compound  space group  case  theory  result
Co3(BO3)2  Pnnm  at 300 K  r2SCAN+U  lattice thermal conductivity 6.8 W/(m K); isotopically pure lattice thermal conductivity 6.9 W/(m K); lattice thermal conductivity in 100 nm grains 4.6 W/(m K); lattice thermal diffusivity 2.3 mm²/s; isochoric heat capacity 2.89 MJ/(m³ K); heat capacity weighted anharmonic linewidth percent of frequency 2.0
Mg(VO)2(PO4)2  P2_1/c  T = 300 K  r2SCAN+U  lattice thermal conductivity (a) 7.9 W/(m K); lattice thermal conductivity (b) 5.3 W/(m K); lattice thermal conductivity (c) 4.6 W/(m K)